[DFT-HSE06] κ-alumina: calculated Eg (direct) = 7.00 eV [observed: Al2O3 (hR10, R-3c): band gap 8.7 eV (ceramic, >99% purity)]
[DFT-r2SCAN] KSrTaTcO6 [Cmmm, no. 65]: maximum local moment m_max = 1.48 μB, saturation magnetisation μ_0M_s = 0.00 T, energetic preference for ferromagnetism over the lowest-lying alternative ordering = -326 meV per magnetic atom
[r²SCAN+rVV10] Cu5GaO3S [P21/c, no. 14]: D_calc = 6.29 g/cm³, E_compound − E_competing phases = 85 meV/atom, atomization energy per atom = 4.31 eV atom⁻¹
[DFT-r2SCAN] SrCuZnF7 [P21/c, no. 14]: calculated energy gap = 1.62 eV
[DFT-r2SCAN] TlVF3 [P63mc, no. 186]: V/N = 16.8 Å3/atom
[r²SCAN+rVV10] Mn5PtAs2 [P-4m2] (remark: the magnetic order is undecided): net spin moment = 0.00 μB per atom
[DFT-r2SCAN] MgTaN2 [P63/mmc, no. 194]: ΔEf = -1.30 eV atom⁻¹
[DFT-HSE06] CaV2TcO8 [C2/m]: calculated Eg (direct) = 2.92 eV, D_calc = 3.67 g/cm³, E_compound − E_competing phases = -2 meV/atom